First-principles data

Q: What does r2SCAN ΔSCF on r2SCAN+rVV10 geometries give for a surface Hf atom (bonded to 6 O, and to N of the adsorbate; 1.4 Å below the adsorbate-free surface's top heavy atom) beside intact adsorbed trisilylamine on clean m-HfO2(-111) (adsorbed at a surface density of 0.76 × 10¹⁴ per cm²) (remark: its lab check passed, but had no case like this; its calibration, in a metal, may not carry over; at best metastable, as a reacted form is lower; less sure for a transition metal in a compound)?
A: The core-level Hf 4f7/2 binding energy (from the vacuum level of the adsorbate-free surface, calibrated to one measured line) is 21.58 eV.

Task: estimate the r2SCAN+rVV10//rev-vdW-DF2 result for the reaction SiHCl3* → SiHCl2* + Cl* on Si-terminated PtSi(011) (axes b < a < c) precovered with 6.3 Cl per nm² (lateral cell area: 1.58 nm²) (remark: the same calculation in rev-vdW-DF2 missed its lab check on clean surfaces' barriers; the barrier may be too high, as the path starts above the reactants' lowest state; the surface itself rearranges; the clean surface's value is doubtful; it binds differently on the clean surface).
Answer: energy of the transition state less that on the clean surface, both relative to the gas 2.05 eV

Task: estimate the binary-encounter-Bethe (BEB) theory on G0W0 levels//ωB97X-D3(BJ) result for gaseous FeCp(SiH3)(CO) (name: carbonyl(cyclopentadienyl)(silyl)iron) (remark: not checked against measurements).
Answer: electron-impact ionization rate coefficient (Maxwellian electrons, kT = 2 eV) 8.2e-16 m³/s, electron-impact ionization rate coefficient (Maxwellian electrons, kT = 3 eV) 5.6e-15 m³/s, electron-impact ionization rate coefficient (Maxwellian electrons, kT = 5 eV) 3.2e-14 m³/s and electron-impact ionization rate coefficient (Maxwellian electrons, kT = 10 eV) 1.6e-13 m³/s

Task: estimate the HSE06-D3(BJ)//r2SCAN+rVV10 result for the reaction SbH3(g) → SbH2* + H* (dissociative adsorption) at the two atoms of the upper terrace's last dimer (bare Si and bare Si) on otherwise H-terminated Si(001)-(2×1) with rebonded SB steps (lateral cell area of 4.73 nm²) (remark: r2SCAN+rVV10 missed its lab check on barriers; a barrierless path may exist; a lower path may exist).
Answer: activation barrier (from the adsorbed state) 0.06 eV, transition-state energy (relative to the separated reactants) -0.39 eV, reverse barrier 2.35 eV and overall barrier (largest rise from any state to a later one) 0.06 eV

Q: What does r2SCAN+rVV10 give for the reaction W-O + HBr → W-Br + H-O of one molecule with one W-O bond in amorphous WO3 network (at a typical 1.69 Å W–O bond, attacked W bonded to 5 O, leaving O bonded to 1 W) (remark: a learned potential made the glass; its cells are open ones, with large voids)?
A: The calculated gap of the cell at Γ (before the molecule comes) is 2.77 eV and the calculated gap of the cell at Γ (with the molecule beside it, before it reacts) is 1.83 eV.

Task: estimate the LAK on r2SCAN geometries result for an O atom (neighbours Ga at 1.93 Å (which has 3 O), In at 2.06 Å (5 O), In at 2.08 Å (4 O); 2.99 Å from the defect) at an O vacancy (charge 0; the missing O was bonded to 1 In, 1 Ga and 1 Zn; nearest metals Ga at 1.7 Å, Zn at 1.8 Å, Zn at 2.6 Å, In at 2.9 Å and Ga at 3.7 Å) in amorphous 2:1:2 indium-gallium-zinc oxide (remark: such values missed their lab check; a learned potential made the glass).
Answer: quadrupole coupling C_Q of ¹⁷O 5.03 MHz and field-gradient asymmetry η 0.26

Task: estimate the r2SCAN-D4/SMD//B3LYP-D4 result for OH⁻-mediated In–P bond scission in the InP model cluster In(OH)2(H2O)-PH2 in water (reactants plus 3 explicit H2O, etchant conc. 1 M, hydrolysis route) (remark: this method missed its lab check; the metal has fewer neighbors than in many solids, so may react far more easily than its film; the metal may hold too few waters; ωB97M-V's barriers on metals are below measured ones).
Answer: Gibbs energy barrier at 25 °C (largest rise from the reactants or any minimum reached first) 100.2 kJ/mol and log10 of the Eyring rate per bond in s⁻¹ (25 °C, 1 mol/L of etchant) -4.8

Q: What does rev-vdW-DF2//r2SCAN+rVV10 give for the reaction InCl3(THF)2* + 3 H* (on O) → In vacancy holding 3 H + InCl3(THF)2(g) at a top In atom (originally bonded to 5 O) on bare bixbyite In2O3(111) (1.78 nm² cell) (remark: not checked against measurements; a state may be metastable)?
A: The desorption energy of the etch product is 2.38 eV.

Q: What does LAK on r2SCAN geometries give for a Zn atom (neighbours O at 1.93, 2.01 and 2.08 Å; H at 1.58 Å; nearest metal Zn at 3.07 Å; 1.58 Å from the defect) at two interstitial H from a split H2 (charge 0; as one H on metal and a hydroxyl; the metals nearest to either H are Zn at 1.6 Å, Ga at 2.5 Å, Zn at 2.5 Å, Ga at 3.2 Å and In at 3.7 Å) in amorphous InGaZnO4 with a low mass density of 4.75 g cm⁻³ (remark: such values missed their lab check; a learned potential made the glass; the sign means little, as η is near 1)?
A: The quadrupole coupling C_Q of ⁶⁷Zn is 24.5 MHz and the field-gradient asymmetry η is 0.86.

Q: What does DD-PBE0 on HSE06 geometries give for the Al(Ge)-Ga(Ge) complex in tetragonal germanium oxide (charge 0, spin 1, about Cs symmetry, nucleus: O with 1 Ge at 1.95 Å, 1 Al at 2.00 Å and 1 Ga at 2.06 Å, with the most spin)?
A: The isotropic ¹⁷O hyperfine coupling a is -26.9 MHz, the axial ¹⁷O hyperfine coupling b (A∥ = a + 2b) is -64.4 MHz, the quadrupole coupling eQVzz/h of ¹⁷O is -12.6 MHz and the net spin on the atom (in its Voronoi cell) is 0.849 electrons.

Task: estimate the TASK result for V_O near the a-La2O3/a-HfO2 interface (3-coordinated site (all Hf) in amorphous HfO2, 5.4 Å away from interface 1) (remark: one site in one model; not converged with the cell's size; a lower structure may be missing; the same calculation in HSE06 missed its lab check).
Answer: effective correlation energy U (charge +1) -0.38 eV

Task: estimate the HSE06 on r2SCAN geometries result for an O atom (bonded to 5 Zn at 1.93 to 2.16 Å) in amorphous ternary oxide containing indium and zinc in a mole ratio of 1 to 2 (defect-free quenched configuration #4) (remark: such values missed their lab check; a learned potential made the glass).
Answer: quadrupole coupling C_Q of ¹⁷O 3.01 MHz

Q: What does LAK with a full core hole on r2SCAN geometries give for an O atom (neighbours Ga at 1.87 Å (which has 4 O), In at 2.13 Å (6 O), In at 2.16 Å (5 O)) in amorphous 4:2:3 indium-gallium-zinc oxide (quenched structure 6, no defects, broadening of 1 eV, energy axis shifted so the ZnO peak matches experiment) (remark: not checked against measurements; a learned potential made the glass)?
A: The peak cross-section of the O K-edge absorption (1st of 5 peaks) is 0.93 Mb, the peak cross-section of the O K-edge absorption (2nd of 5 peaks) is 0.69 Mb, the peak cross-section of the O K-edge absorption (3rd of 5 peaks) is 0.67 Mb, the peak cross-section of the O K-edge absorption (4th of 5 peaks) is 0.41 Mb and the peak cross-section of the O K-edge absorption (5th of 5 peaks) is 0.47 Mb.

Task: estimate the HSE06 on r2SCAN geometries result for an In atom (bonded to 6 O; 3.38 Å from the defect) at an O vacancy with two H 2.2 and 4.7 Å away (charge +2; as one H on metal and a hydroxyl; the missing O was bonded to 2 In, 1 Ga and 1 Zn; the metals nearest to the vacant site are Zn at 2.0 Å, Ga at 2.1 Å, In at 2.5 Å, In at 2.9 Å and Ga at 3.2 Å) in amorphous 1:2:1 indium-gallium-zinc oxide (remark: such values missed their lab check, which had only other elements; a learned potential made the glass; the sign means little, as η is near 1).
Answer: quadrupole coupling C_Q of ¹¹⁵In -165 MHz

Task: estimate the CCSD(T)//ωB97X-D3(BJ) result for the vapor-phase ligand metathesis of HfHCl3 with SiH4 giving HfH2Cl2 and SiH3Cl (remark: not checked against measurements; the saddle lies below the separated products; its basis overbinds saddles with such heavy atoms, so the barrier is probably too low).
Answer: activation enthalpy at 298 K (from separated reactants, singlet path) 104.3 kJ/mol

Task: estimate the TASK on r2SCAN geometries result for diamond (Fd-3m) with Al on 0.781% of the C sites (1.4×10²¹ cm⁻³) (periodic array of neutral dopants, at the undoped r2SCAN lattice, no spin-orbit coupling) (remark: not checked against measurements; its carriers are neither clearly free nor bound; the valence band edge is ill-defined).
Answer: shift on doping of the lowest level into which the valence band edge splits (minority spin) -0.642 eV, spectral weight of the lowest level into which the valence band edge splits (minority spin) 35 %, shift on doping of the second-lowest level into which the valence band edge splits (minority spin) 0.455 eV and spectral weight of the second-lowest level into which the valence band edge splits (minority spin) 63 %

Task: estimate the HSE06 result for the Hf(La)-Zr(La) complex in A-type lanthanum(III) oxide (charge +1, spin 1/2, about Cs symmetry, nucleus: Zr with 5 O at 2.05 to 2.16 Å, part of the defect and with the most spin) (remark: this charge is never the stable one; the isotropic part is numerically unsure by about 3 MHz; the isotropic part lacks core polarization).
Answer: isotropic ⁹¹Zr hyperfine coupling a -4.89 MHz

Task: estimate the PBEsol ΔSCF on r2SCAN+rVV10 geometries result for an O atom (in HMnO; bonded to H and Mn; accepting an H bond from O) of the adsorbed product of the step O-Mn(EtCp)* + H2O → O-Mn(OH)* + EtCpH (earlier: Mn(EtCp)2 binds at O-H and loses EtCp as EtCpH) on α-cristobalite SiO2(101) with 4.9 single silanols per nm² (coverage 0.61 per nm²) (remark: not checked against measurements; the product may have lower forms).
Answer: core-level O 1s binding-energy shift (relative to O bonded to 2 H in gaseous H2O) -2.22 eV

Task: estimate the PBEsol on HSE06 geometries result for Mg on In's site next to a vacancy of P in zinc-blende InP (F-43m) (charge +1, spin 1/2, about C3v symmetry, nucleus: In with 4 P at 2.55 to 2.59 Å, 4.03 Å from the atom with the most spin, mean of 3 alike) (remark: this charge is never the stable one).
Answer: net spin on the atom (in its Voronoi cell) 0.006 electrons

Task: estimate the RPBE at r2SCAN's lattice result for B on Si's site next to Sc on Si's site in 4H-SiC (P63mc) (4H polytype, charge 0, C1 symmetry, local vibrational mode: the 3rd highest of 3, mostly of atoms other than the defect's B, in a phonon gap) (remark: its lab check passed, but had no case like this).
Answer: harmonic wavenumber 664 cm-1

Task: estimate the r2SCAN result for the (100) surface of iridium dioxide (IrO2) (P4_2/mnm, #136) (structure type: rutile, slab thickness: 18.0 Å, surface cell: 1×1 (relaxed), atomic plane spacing at cut: 0.53 Å, termination: O (both sides), atom: O, depth below outermost atom: 1.71 Å) (remark: r2SCAN probably overstates the clean faces' magnetism).
Answer: outward displacement from the bulk site 0.08 Å, lateral displacement from the bulk site 0.08 Å, Bader charge -0.94 e, shortest O-Ir distance 1.955 Å and atomic magnetic moment 0.05 μB

Task: estimate the rev-vdW-DF2 result for the band of the C-H stretch of CH3 bonded to N (the higher in wavenumber of 2 such; 2 modes per cell) at the reacting site after the step SiMe3(NMe2) → SiMe3* + NMe2* on clean Mo(110) (A_cell = 1.1 nm²) (remark: such values missed their lab check in r2SCAN+rVV10; the product may have lower forms).
Answer: harmonic wavenumber (intensity-weighted mean) 2885 cm-1

Q: What does HSE06 give for a Mo(Ga) center in monoclinic gallia (charge +2, spin 1/2, on the Ga site with 6 O at a mean 2.00 Å, about Cs symmetry, nucleus: Ga with 4 O at 1.81 to 1.89 Å, 3.37 Å from the atom with the most spin, mean of 2 alike) (remark: the isotropic part lacks core polarization)?
A: The isotropic ⁶⁹Ga hyperfine coupling a is 67.3 MHz and the axial ⁶⁹Ga hyperfine coupling b (A∥ = a + 2b) is 3.75 MHz.

Task: estimate the binary-encounter-Bethe (BEB) theory on Hartree-Fock orbitals with an ωB97M-V threshold result for gaseous GaMe(iPr) (name: isopropyl(methyl)gallium) (remark: this method missed its lab check).
Answer: peak total electron-impact ionization cross section 14.7 Å²